crystal	case	theory	remark	Fermi level, counted upwards from the conduction band minimum, at which the ion takes two electrons and parts into a neutral O vacancy and a distant ion (charge +1) [eV]
F_O in amorphous In-Ga-Zn-O (In:Ga:Zn = 3:1:2)	threefold O site in the pristine host, with Ga at 1.90 Å and In at 2.04 and 2.20 Å	HSE06	a learned potential made the glass; not checked against measurements; one site in one model	0.64
O-site F dopant in low-density a-InGaZnO$_4$ (5.24 g/cc)	O site, original bond lengths 1.83 Å (Ga), 1.98 Å (Zn), 2.05 Å (In)	HISS	a learned potential made the glass; not checked against measurements; one site in one model	-0.08
fluorine substituting for oxygen in amorphous indium gallium oxide with In:Ga = 1:5	O site originally coordinated by three Ga atoms at 1.84, 1.90 and 1.98 Å	DD-PBE0	a learned potential made the glass; not checked against measurements; one site in one model	0.01
chlorine substituting for oxygen in amorphous gallium zinc oxide with Ga:Zn = 2:1	O site originally coordinated by three Ga atoms at 1.87, 1.90 and 1.94 Å	HSE06	a learned potential made the glass; not checked against measurements; one site in one model	-0.15
chlorine substituting for oxygen in amorphous gallium zinc oxide with Ga:Zn = 1:5	on the site of a host O formerly bound to Zn (1.82 Å), Zn (2.05 Å), Zn (2.12 Å) and Zn (2.18 Å)	HSE06 (relaxed in HSE06)	a learned potential made the glass; not checked against measurements; one site in one model; includes a lasting rearrangement of the glass	0.43
F_O in amorphous In-Ga-Zn-O (In:Ga:Zn = 1:2:1)	on a threefold-coordinated O site with Zn (1.87, 1.91 Å) and In (1.99 Å) neighbors in the pristine host	HISS	a learned potential made the glass; not checked against measurements; one site in one model	-0.25
fluorine substituting for oxygen in amorphous gallium zinc oxide with Ga:Zn = 5:1	arithmetic mean of 4 sites, each with 2 Ga and 1 Zn adjacent to the replaced O atom	HSE06	a learned potential made the glass; not checked against measurements	-0.14
fluorine substituting for oxygen in amorphous indium gallium oxide with In:Ga = 1:1	O site originally coordinated by three In atoms at 2.05, 2.06 and 2.09 Å	HSE06 (relaxed in HSE06)	a learned potential made the glass; not checked against measurements; one site in one model	0.34
Cl_O in amorphous In-Ga-Zn-O (In:Ga:Zn = 1:3:6)	on a threefold-coordinated O site with Ga (1.82, 1.83 Å) and Zn (1.98 Å) neighbors in the pristine host	HISS	a learned potential made the glass; not checked against measurements; one site in one model; includes a lasting rearrangement of the glass	-0.44
Cl on O's site in amorphous In-Ga-Zn oxide (In:Ga:Zn = 1:4:1)	at an O site originally bonded to Ga at 1.91 Å, Zn at 1.92 Å, In at 2.44 Å	HSE06 (relaxed in HSE06)	a learned potential made the glass; not checked against measurements; one site in one model	0.62
F on O's site in amorphous In-Ga-Zn oxide (In:Ga:Zn = 1:3:2)	at an O site originally bonded to Ga at 1.89 Å, Zn at 1.99 Å, Zn at 1.99 Å, Zn at 2.00 Å	HISS	a learned potential made the glass; not checked against measurements; one site in one model	0.28